First-principles data

DFT (r2SCAN) predicts that an In atom (bonded to 5 O; to 4 O without the defect; 3.88 Å from the defect) at an O vacancy holding two H (charge 0; as two H on metals; the missing O was bonded to 2 In and 2 Ga; nearest metals Ga at 1.8 Å, In at 2.3 Å, Ga at 2.5 Å, In at 2.6 Å and Ga at 3.5 Å) in In-Ga-O in the amorphous phase (In:Ga at. ratio 3:1) (remark: not checked against measurements; a learned potential made the glass; with the core hole its sign may differ) has an initial-state In 1s core-level shift (CLS) from the mean In binding energy in the defect-free film of 0.20 eV and a defect-induced initial-state shift in the In 1s binding energy of the same atom of 0.00 eV.
DFT (r2SCAN) predicts that a Zn atom (bonded to 4 O; 3.59 Å from the defect) at an O vacancy holding one H (charge -1; as H on metal; the missing O was bonded to 1 Ga and 2 Zn; nearest metals Ga at 1.8 Å, Zn at 1.9 Å, Zn at 2.5 Å, Ga at 2.9 Å and Zn at 3.4 Å) in amorphous In-Ga-Zn oxide (In:Ga:Zn = 1:3:6) (remark: such values missed their lab check; a learned potential made the glass; it may ionize in a larger cell; metals trap two of the electrons, and in HSE06 such forms are almost never as stable as charge +1) has a ⁶⁷Zn C_Q of -17.3 MHz and a quadrupolar asymmetry parameter ηQ of 0.72.
PBEsol at r2SCAN's lattice gives Ti-site Al complexed with O-site N in anatase (TiO2) (charge +1, C1 but nearly Cs symmetry, local vibrational mode: the only one, mainly a stretch of O-N) (remark: its lab check passed, but had no case like this) a wave number within the harmonic approximation of 1181 1/cm.
DFT (r2SCAN) gives Mg-site Au in ordered Mg0.25Zn0.75Se in #215 (an ordered alloy) (remark: this charge state isn't settled) a d_min(Au–Se), q = +1 of 2.52 Å and a Δr(Au) from the lattice site, q = +1 of 0.21 Å.
G0W0 from r2SCAN + r2SCAN relaxation energies predicts that Zn-site Pb in zinc-blende ZnS (remark: spin-orbit coupling matters here, and is left out; the host's gap may be too narrow; not converged with the cell's size; not checked against measurements) has a transition level ε(2+/+) measured from the VBM of 0.75 eV and a transition level ε(+/0) measured from the VBM of 1.36 eV.
transition-state theory on r2SCAN+rVV10 gives Fe adatom (single, isolated) on monolayer h-BN (remark: this method missed its lab check on barriers; only a scale, as the barrier is under 3 kT) a surface-diffusion hop rate per path, lowest-barrier direction, 25 °C of 8.6e+11 s⁻¹, a surface-diffusion hop rate per path, lowest-barrier direction, 100 °C of 9.7e+11 s⁻¹, a surface-diffusion hop rate per path, lowest-barrier direction, 250 °C of 1.1e+12 s⁻¹ and a surface-diffusion hop rate per path, lowest-barrier direction, 400 °C of 1.2e+12 s⁻¹.
r2SCAN on r2SCAN+rVV10 geometries gives a surface Si atom (bonded to 3 N, and to O of the adsorbate; 0.3 Å below the adsorbate-free surface's top heavy atom; Si-N 1.70 to 1.76 Å, Si-adsorbate O 1.65 Å) beside intact adsorbed Si(OEt)4 on pristine β-Si3N4(0001) (coverage 0.67 per nm²) (remark: the surface is metastable, as it has a lower form; partly dissociated, with a bond stretched by over 18%) a net Bader charge of the silicon atom in the ground state of 3.10 e and an atoms-in-molecules (AIM) charge on Si with the core vacancy present and its charge counted of 3.10 e.
r2SCAN+rVV10 gives the reaction Hf-N + HCl → Hf-Cl + H-N of one molecule with one Hf-N bond in Hf2Si2O5N2 with an amorphous structure (at one 2.17 Å bond picked as typical, with the attacked Hf bonded to 3 N and 5 O, and the leaving N to 1 Si and 3 Hf at angles of 90°, 109° and 125° to the bond) (remark: this method missed its lab check on reaction energies; a learned potential made the glass; other bonds change too; the search is unsure in glasses with a metal; the molecule falls apart with no barrier; the attacked bond doesn't fully break) a change in Gibbs free energy on reaction at 1 bar per gaseous species and 25 °C of 2.11 eV, a change in Gibbs free energy on reaction at 1 bar per gaseous species and 400 °C of 2.73 eV and a change in Gibbs free energy on reaction at 1 bar per gaseous species and 900 °C of 3.55 eV.
CCSD(T)//ωB97X-D3(BJ) predicts that the gas-phase dissociation ZnMe(SiCl3) → Zn(SiCl3) + CH3 (remark: not checked against measurements) has a bond dissociation energy at 0 K of 3.12 eV.
hybrid DFT (HSE06) predicts that substitutional As on the Ga site near the interface of HfO2 on GaAs(110) (7.1 Å into the GaAs from interface 2, the lower (110) face of GaAs against HfO2, at a site bonded to 4 As) (remark: one site in one model; this method missed its lab check) has an ε_vert(+1→0) − E_VBM(GaAs) of 0.91 eV, a Franck-Condon relaxation energy in charge state 0 after the vertical transition from +1 of 0.16 eV, an ε_vert(0→+1) − E_VBM(GaAs) of 0.59 eV, a Franck-Condon relaxation energy in charge state +1 after the vertical transition from 0 of 0.16 eV and a mass-weighted atomic displacement on charge capture or emission, ΔQ (+1/0) of 2.0 amu^½ Å.
r2SCAN+rVV10 gives the ligand transfer F* + AlH(CH3)2 → H* + AlF(CH3)2, which hands H to a top Al atom (originally bonded to 4 F and 2 O) on amorphous AlOF (1.39 nm² cell) (remark: not checked against measurements; one site of one small amorphous model; the starting site has a lower form) an adsorption energy E_ads prior to reaction, with negative values for exothermic adsorption of -2.01 eV, an energy change from the separated reactants to the products as adsorbed, desorption not included of -1.66 eV and an energy of the separated products relative to the separated reactants, in the most stable surface configuration found of 0.06 eV.
PBEsol on r2SCAN geometries gives the recoil ejection of Zn from the surface of hydroxylated wurtzite ZnO(0001), with 5.6 bridging OH per nm² (kick along the outward normal to the Zn atom, which has 4 Zn-O bonds to the surface and lies 2.37 Å below the highest atom, 1.08 nm² cell at 0 K) (remark: not checked against measurements) a single-point removal energy of neutral Zn with no geometry optimization of 7.36 eV.